[r2SCAN+rVV10] free-standing HfO2 slab (parent phase: tetragonal P42/nmc, orientation: (101), cation layers: 6), indexed on a 3.6 × 3.6 × 5.2 Å cell, bare, doped with 1 Al for Hf and 1 interstitial H per 45 Å² cell, dopants in the outermost cation layer (remark: not checked against measurements; includes the doped film's leaving its phase): mean effective coordination number of Al = 4.9, mean bond length of Al = 1.869 Å, mean Bader charge of Al = 2.50 e, shortest distance from Al to H = 4.38 Å, mean change in the bond vectors far from the dopants = 0.49 Å
[r2SCAN+rVV10] unsupported (100) nanosheet comprising 6 cationic layers of orthorhombic Pca21-ZrO2, polar axis c, 1×2 cell, bare, doped with 1 Al for Zr and 1 interstitial H per 51 Å² cell, dopants in the second cation layer (remark: not checked against measurements; the doped film is only metastable): mean effective coordination number of Al = 4.6, mean bond length of Al = 1.852 Å, mean Bader charge of Al = 2.50 e, shortest distance from Al to H = 2.45 Å, mean change in the bond vectors far from the dopants = 0.02 Å